Simulation summary

Formula & Symmetry & Functional & Remark & Result \\
\hline
VWZr & Imma, orthorhombic & r²SCAN & - & resistivity–mean free path product along the worst axis 13.1 ×10⁻¹⁶ Ω m² \\
Zr3FeAl3Sn2 & P-62m & r²SCAN & metallic, and in good metals electrons carry most of the heat & Pugh ratio (K/G) 1.74; compressional wave velocity 5.51 km s⁻¹; transverse speed of sound 3.14 km s⁻¹; mean sound velocity vm 3.49 km s⁻¹; Debye temperature TD 389 K; minimum lattice thermal conductivity 0.92 W/(m K) \\
AuGeSe & Pca21 & r²SCAN & - & Fermi-level density of states 0.47 per eV per atom \\
CGaTa2 & R-3m, rhombohedral & r²SCAN & - & K0 195 GPa \\
H9PSi3 & P2_1/c, monoclinic & r²SCAN+rVV10 shifted to the HSE06 gap & - & n at 589 nm along the indicatrix axis 33° from the crystallographic c axis 1.82; nb(589 nm) 1.87; refractive index n at 36° from [100] (λ = 589 nm) 1.88 \\
O5TaW & C2/c, monoclinic & r²SCAN+U & - & average on-site plus induced spin moment μs per W 1 Bohr magnetons \\
Br8CsTl2 & C2/m, monoclinic & r²SCAN+rVV10 & - & first-neighbor distance r(Tl–Br) 2.56 Å; first-neighbor distance r(Cs–Br) 3.71 Å \\
Mn2CoPt & P4/mmm & r²SCAN & - & K0 186 GPa \\